Simulation summary

Compound; Case; Functional; Remark; log10 of the reactive sticking coefficient at 300 °C, neglecting site blocking by the layer
N2H4* → NH2NH* + H* on Ru(0001) precovered with 1.3 dmbd nm⁻²; 1.59 nm² cell, dmbd: 2,3-dimethylbutadiene; harmonic transition-state theory on optB88-vdW//rev-vdW-DF2; "the same calculation in rev-vdW-DF2 missed its lab check on clean surfaces' barriers; any barrier to entering the layer is left out"; 0.0